* GaGeTe on In2Se3-oct: r2SCAN+rVV10 with HSE06 band edges (remark: unreliable, as it has next to no gap) conduction band offset of the top layer with respect to the bottom layer 1.092 eV
* PdS2/MoSe2 bilayer: r2SCAN+rVV10 with HSE06 band edges conduction band offset of the top layer with respect to the bottom layer -0.178 eV
* CdPSe3/PtSe2 bilayer: r2SCAN+rVV10 with HSE06 band edges conduction band offset of the top layer with respect to the bottom layer 0.199 eV
* ZrSSe/WS2 bilayer: r2SCAN+rVV10 with HSE06 band edges conduction band offset of the top layer with respect to the bottom layer -1.110 eV